compound & space group & functional & remark & mixing energy relative to MgTe and ZnTe in the F4̄3m structure [meV/atom] \\
\hline
Mg₃ZnTe₄ & P4̄3m, cubic & revPBE & doubtful: it includes the strain energy of another functional's geometry & 17.29 \\